Computed values

| formula | space group | method | result |
|---|---|---|---|
| LiGdYbS3 | C2/m | r²SCAN | formation energy from the elements -2.2 eV per atom |
| CaRhSi2 | Pnma | r²SCAN | Rh 4d PDOS per atom integrated over occupied states 8.5; E_F-referenced center of mass of the occupied Rh 4d partial DOS -2.91 eV; Si 3p PDOS per atom integrated over occupied states 3.1; E_F-referenced center of mass of the occupied Si 3p partial DOS -3.32 eV |
| CuHgI3 | C2/m | r2SCAN+rVV10 | electric field gradient V_zz at Cu 8.71 ×10²¹ V/m²; quadrupole asymmetry parameter for copper 0.00; abs(C_Q) for Cu 46.3 MHz; highest ν_NQR(Cu) 23.2 MHz |
| CaInBi | Cmcm | r2SCAN+rVV10 | absorption cross section per unit volume of a small sphere in water from 400 to 700 nm 8.0 μm²/μm³; absorption cross section per unit volume of a small sphere in water from 700 to 1350 nm 2.0 μm²/μm³ |
| ScAm2TaO7 | Imma | r2SCAN shifted to the HSE06 gap | index of refraction along a at a wavelength of 589 nm 2.29; refractive index for 589 nm light polarised parallel to the b-axis 2.19; refractive index n_c at 589 nm 2.24 |
| SrFe2As2 | I4/mmm | r²SCAN | reflectance (λ = 450 nm) 43 %; reflectance (λ = 550 nm) 45 %; reflectance (λ = 633 nm) 47 %; reflectance (λ = 650 nm) 48 % |
| Sr3Mg2Cu2Sb4 | P-3m1 | r2SCAN + SOC | SOC-induced valence-band spin splitting 0.00 meV; valence-band spin-splitting coefficient α 0.00 eV Å; CB spin splitting 0.00 meV; SOC-induced spin-splitting parameter α (conduction band) 0.00 eV Å |
| Cs2Ni(NO3)4 | P-1 | r2SCAN+U | electron effective mass m_e* at 19° from c 30 m0 |